Ca2Pd4Sn3As (P-4m2) by DFT (r2SCAN) → elastic constant (C11) 95.7 GPa, elastic constant (C12) 72.6 GPa, elastic constant (C13) 85.9 GPa, elastic constant (C33) 116 GPa, elastic constant (C44) 8.0 GPa, elastic constant (C66) 14.0 GPa